Computed values

Formula & Space group & Functional & Remark & Net magnetic moment [μB per atom] \\
\hline
Tm$_5$Ru$_2$ & C2/c, monoclinic & r2SCAN & 4f moments left out & 0.00 \\
MgCuGaSn$_3$As$_6$ & P2$_1$, monoclinic & r2SCAN+rVV10 & - & 0.00 \\
Al$_2$O$_3$ & P2$_1$/c, monoclinic & r2SCAN & - & 0.00 \\
La$_2$Sc$_3$RuSn$_2$ & P4/mmm, tetragonal & r2SCAN & the magnetic order is undecided & 0.18 \\
Ba$_3$BiO$_5$ & P$\bar{1}$, triclinic & r2SCAN+rVV10 & - & 0.00 \\
NaCaAlTeO$_6$ & R3, rhombohedral & HSE06 & - & 0.00 \\
Ti$_2$SnO$_6$ & C2/m, monoclinic & HSE06 & - & 0.00 \\
LiMgBeInTe$_4$ & I$\bar{4}$, tetragonal & r2SCAN+rVV10 & - & 0.00 \\